Ru2FeSi (space group Fm-3m), (211) surface by r2SCAN+rVV10 -> work function 4.5 eV